Computed values

compound  space group  functional  volume per atom [A^3/atom]
ZrNbV4Ir2  Pm  PET-MAD-S 1.6 (machine-learned potential)  15.3
monoclinic MoBrCl3  C2/m  r²SCAN+rVV10  24.2